Formula & Space group & Case & Functional & Remark & Result \\
\hline
orthorhombic Ir2Si & Pnma & substitutional Zn on the Si site, 1 out of 8 & HSE06 hybrid DFT & doubtful: it includes the strain energy of another functional's geometry & substitution energy 1.60 eV \\
davemaoite (CaSiO3) & Pm-3m & substitutional Lu on the Ca site, 1 out of 8 & r2SCAN meta-GGA & doubtful & net spin moment of the cell 0.042 μB; largest spin moment on one atom 0.006 μB \\
trigonal Mo7CrN8 & P3m1 & - & r²SCAN-L & - & density of states within about 0.4 eV of the Fermi level 0.419 states/eV per atom \\
tetragonal Pt3CuAl2 & P4/mmm & (110) surface plane, 4.0 Å thick film & MACE-MPA-0 (machine-learned potential) & - & surface energy 1.39 J/m2 \\